First-principles data

Ge5OSe4 [#194] by r²SCAN+rVV10 => enthalpy of formation -0.21 eV/atom
Ca2ScAsS2 [P3m1] by r²SCAN+rVV10 => enthalpy of formation -2.17 eV/atom
Ni5Cm4Hf5Ge4As2F10 [R3m] by HSE06 => enthalpy of formation -2.30 eV/atom
HfAl2Ge [I4/mmm], no spin by r2SCAN => enthalpy of formation -0.38 eV/atom